Formula & Case & Method & Remark & Segregation energy from the same sort of site in bulk CuAl2 (negative if bound) (most stable site) [eV] \\
\hline
θ-CuAl$_2$ symmetric tilt grain boundary (112)[1$\bar{1}$0] with substitutional Ni on Al sites & solute coverage 1.21 atoms/nm² & RPBE & not checked against measurements; may include another fault beside the boundary; a lower structure may exist & -0.96 \\